DFT results

| crystal | case | theory | remark | result |
|---|---|---|---|---|
| Zn in place of one Mo atom 2.5 Å below the Mo(111) surface | - | rev-vdW-DF2 | this method missed its lab check on pure metals | substitution energy (Zn taken from solid Zn, Mo returned to solid Mo) 0.95 eV; segregation energy (from the like site 5.2 Å deep, negative if this site is favored) 0.02 eV |
| As in place of one W atom 4.6 Å below the W(100) surface | - | r2SCAN+rVV10 on rescaled rev-vdW-DF2 geometries | the same calculation in rev-vdW-DF2 missed its lab check on pure metals | substitution energy (As taken from gaseous AsH3 minus 3/2 H2, W returned to solid W) 1.62 eV |
| Ge substituting for one Ru atom at a depth of 3.0 Å in Ru(10-10) | - | BEEF-vdW on rescaled rev-vdW-DF2 geometries | the same calculation in rev-vdW-DF2 missed its lab check on pure metals | substitution energy (Ge taken from solid Ge, Ru returned to solid Ru) 0.40 eV; segregation energy (from the like site 4.6 Å deep, negative if this site is favored) 0.14 eV |
| substitutional antimony impurity on a host site 4.5 Å below the stepped (211) face of rhodium | - | RPBE on rescaled rev-vdW-DF2 geometries | the same calculation in rev-vdW-DF2 missed its lab check on pure metals | substitution energy (Sb taken from gaseous SbH3 minus 3/2 H2, Rh returned to solid Rh) -1.20 eV |
| As-substituted CoSi2(110) (one Co replaced in the terminating Co/Si plane) | - | RPBE on rescaled rev-vdW-DF2 geometries | the same calculation in rev-vdW-DF2 missed its lab check on pure metals | substitution energy (As taken from gaseous AsH3 minus 3/2 H2, Co returned to ferromagnetic solid Co) -0.07 eV; segregation energy (from the like site 3.8 Å deep, negative if this site is favored) -2.03 eV |
| Si/Ti-terminated TiSi(210) with one Ti atom 0.4 Å below the surface replaced by O | axes b < c < a, O relaxes off the site | rev-vdW-DF2 | this method missed its lab check on pure metals; metastable, as the impurity lies over 1 eV lower away from the site | substitution energy (O taken from gaseous H2O minus H2, Ti returned to solid Ti) 1.68 eV; segregation energy (from the like site 5.1 Å deep, negative if this site is favored) -1.48 eV |
| Si in place of one Ti atom 1.0 Å below the Si-terminated C54-TiSi2(111) surface | shortest axis a, longest axis c | RPBE on rescaled rev-vdW-DF2 geometries | the same calculation in rev-vdW-DF2 missed its lab check on pure metals; the clean surface is partly reconstructed; a whole plane shifted sideways, so it may depend on the slab's size | substitution energy (Si taken from solid Si, Ti returned to solid Ti) 2.55 eV; segregation energy (from the like site 4.7 Å deep, negative if this site is favored) -1.40 eV |
| Al in place of one Si atom in the top plane of the Si-terminated MnP-type RhSi(011) surface | cell edges b₀ < a₀ < c₀ | r2SCAN+rVV10 on rescaled rev-vdW-DF2 geometries | the same calculation in rev-vdW-DF2 missed its lab check on pure metals | substitution energy (Al taken from solid Al, Si returned to solid Si) 0.06 eV; segregation energy (from the like site 4.2 Å deep, negative if this site is favored) -0.22 eV |
| Si-terminated PtSi(011) with one Pt atom 1.0 Å below the surface replaced by In | c > a > b cell setting, In does not stay on the site when relaxed | RPBE on rescaled rev-vdW-DF2 geometries | the same calculation in rev-vdW-DF2 missed its lab check on pure metals | substitution energy (In taken from gaseous InH3 minus 3/2 H2, Pt returned to solid Pt) -0.40 eV |
| one fluorine atom replacing titanium at a lattice site 4.2 Å below the terminating aluminum layer of the gamma-phase TiAl (110) surface | (hkl) based on the 4-atom cell, F displaced from the site after relaxation | r2SCAN+rVV10 on rescaled rev-vdW-DF2 geometries | the same calculation in rev-vdW-DF2 missed its lab check on pure metals; the slab may have a lower magnetic state | substitution energy (F taken from gaseous HF minus ½ H2, Ti returned to solid Ti) 1.64 eV |
| Si-terminated ZrSi2(021) with one Zr atom 4.6 Å below the surface replaced by Al | axes c < a < b | r2SCAN+rVV10 on rescaled rev-vdW-DF2 geometries | the same calculation in rev-vdW-DF2 missed its lab check on pure metals; metastable, as a structure with a displaced host atom lies lower | substitution energy (Al taken from solid Al, Zr returned to solid Zr) 4.12 eV |
| one Cl atom filling a single Al vacancy 2.5 Å beneath the Al/Sc-terminated (111) facet of Al3Sc | - | r2SCAN+rVV10 on rescaled rev-vdW-DF2 geometries | the same calculation in rev-vdW-DF2 missed its lab check on pure metals | substitution energy (Cl taken from gaseous HCl minus ½ H2, Al returned to solid Al) 1.42 eV; segregation energy (from the like site 4.9 Å deep, negative if this site is favored) -0.43 eV |